First-principles data

| Crystal | Symmetry | Functional | SCPH dynamic stabilisation temperature (r2SCAN+U-corrected ML potential) [K] | Anharmonicity measure σ without zero-point motion at 300 K from SCPH with an r2SCAN+U-corrected potential | Static ω of the softest unit-cell-doubling mode (SCPH, T = 300 K, ML potential corrected to r2SCAN+U) [cm⁻¹] | Static frequency of the lowest Γ-point optical phonon at 300 K (SCPH, r2SCAN+U-corrected potential) [cm⁻¹] | Static frequency of the lowest zone-center optical phonon, if polar, at 300 K (SCPH, r2SCAN+U-corrected potential) [cm⁻¹] | Static frequency of the softest supercell mode at 300 K from SCPH with a machine-learned potential corrected to r2SCAN+U [cm⁻¹] |
|---|---|---|---|---|---|---|---|---|
| BiFeO4 | I4_1md | self-consistent phonons (a learned potential corrected by r2SCAN+U, on DFT's structure as the potential relaxed it when warm) | 0.0 | 0.21 | 60 | 90 | 90 | 49 |